{"compound": "clean (100)-oriented TiN surface", "system": "reaction RuO4 → RuO3* + O* at a full inhibitor layer of ethanethiol (bound by EtSH → C2H5S* + ½ H2; 5.0 per nm²), less one molecule per cell,, slab cell with a surface area of 1.78 nm²", "method": "optB88-vdW//r2SCAN+rVV10", "remark": "not checked against measurements; its electronic state is in doubt; other bonds change too; the inhibitors move aside, over an unknown barrier", "transition-state energy (relative to the separated reactants) [eV]": -4.91, "activation barrier (from the adsorbed state) [eV]": 1.11, "shift of the transition-state energy by the inhibitor (inhibited less uninhibited surface, each at its best site) [eV]": 1.15, "reaction energy (from the separated reactants to the adsorbed products) [eV]": -5.15}
{"compound": "amorphous Al2O3 film surface with an areal OH density of 7.2/nm²", "system": "reaction O-H* + Mo(NtBu)2(NMe2)2 → O-Mo(NtBu)2(NMe2)* + HNMe2 (Mo(NtBu)2(NMe2)2 = bis(tert-butylimido)bis(dimethylamido)molybdenum) at a full inhibitor layer of ethanol (bound by EtOH + OH* → C2H5O* + H2O; 5.4 per nm²), less one molecule per cell,, slab cell with a surface area of 1.11 nm²", "method": "r2SCAN+rVV10", "remark": "not checked against measurements; one patch of a glass that a learned potential made; the slab has a lower form; the top may be a constrained point on the way into the layer", "transition-state energy (relative to the separated reactants) [eV]": 1.30, "shift of the transition-state energy by the inhibitor (inhibited less uninhibited surface, each at its best site) [eV]": 2.48}
{"compound": "amorphous SiO2 film surface with an areal OH density of 4.1/nm²", "system": "reaction Ru(PhEt)(Et-chd) → Ru(PhEt)* + Et-chd (with further changes of bonds; Ru(PhEt)(Et-chd) = (1-ethyl-1,4-cyclohexadiene)(ethylbenzene)ruthenium), slab cell with a surface area of 1.45 nm²", "method": "rev-vdW-DF2//r2SCAN+rVV10", "remark": "r2SCAN+rVV10 missed its lab check on barriers; a higher saddle may lie on the way; a lower path may exist; one patch of a glass that a learned potential made; other bonds change too; the products lie above the transition state; the slab has a lower form", "transition-state energy (relative to the separated reactants) [eV]": 0.41}
{"compound": "a-Si3N4 with 4.3 NH2/nm² and 4.3 NH/nm²", "system": "reaction N-H* + Ru(tmm)(CO)3 → N-Ru(CO)3(tmm·H)* (Ru(tmm)(CO)3 = tricarbonyl(trimethylenemethane)ruthenium) at a full inhibitor layer of hexafluoroacetylacetone (enol) (bound by Hhfac + NH2* → C5HO2F6* + NH3; 1.7 per nm²), less one molecule per cell,, slab cell with a surface area of 1.16 nm²", "method": "HSE06-D3(BJ)//r2SCAN+rVV10", "remark": "not checked against measurements; its edge-sharing tetrahedra may be unusually reactive; one patch of a glass that a learned potential made; the slab has a lower form", "transition-state energy (relative to the separated reactants) [eV]": 0.39, "activation barrier (from the adsorbed state) [eV]": 1.21, "shift of the transition-state energy by the inhibitor (inhibited less uninhibited surface, each at its best site) [eV]": 0.04, "reaction energy (from the separated reactants to the adsorbed products) [eV]": -0.45}